Computed values

When the band of the antisymmetric C-H stretch of CH3 bonded to C (4 modes per cell) at the reacting site after the step ZnEt2 → ZnEt* + Et* on bare Ir(111) (1.0 nm² cell) is calculated with r²SCAN+rVV10 (remark: noisy force constants; the product may have lower forms), the Cartesian harmonic force constant k coupling the two atoms along their bond is 28.6 eV/Å².